First-principles data

formula  space group  method  result
Pr2SeS2  Pnma  the study of doping limits (r²SCAN+rVV10, against HSE06's band edges)  p-type Fermi level limit above E_v -0.05 eV; n-type doping limit below the conduction band minimum -1.69 eV
tetragonal Li3CuGa4S8  #81  the study of doping limits (r²SCAN, against HSE06's band edges)  p-type Fermi level limit above E_v 0.30 eV; n-type doping limit below the conduction band minimum 1.10 eV
LaZr3N5  Cmcm  the study of doping limits (r²SCAN, against HSE06's band edges)  p-type Fermi level limit above E_v 0.98 eV; n-type doping limit below the conduction band minimum -1.54 eV
monoclinic Lu2WO6  #13  the study of doping limits (r²SCAN, against HSE06's band edges)  p-type Fermi level limit above E_v 1.50 eV
K2PtTe2  Immm  the study of doping limits (r²SCAN+rVV10, against HSE06's band edges)  p-type Fermi level limit above E_v -0.89 eV; n-type doping limit below the conduction band minimum -0.24 eV
cubic Si6P2S9  #215  the study of doping limits (r²SCAN, against HSE06's band edges)  p-type Fermi level limit above E_v 0.59 eV; n-type doping limit below the conduction band minimum -0.07 eV
monoclinic Li2MgSiTe4  #7  the study of doping limits (r²SCAN, against HSE06's band edges)  p-type Fermi level limit above E_v 0.76 eV; n-type doping limit below the conduction band minimum 1.06 eV; lower of the two doping limits, each measured into the gap from its band edge 0.76 eV
tetragonal BaMgSbF  #129  the study of doping limits (r²SCAN+rVV10, against HSE06's band edges)  p-type Fermi level limit above E_v 0.02 eV; n-type doping limit below the conduction band minimum -0.23 eV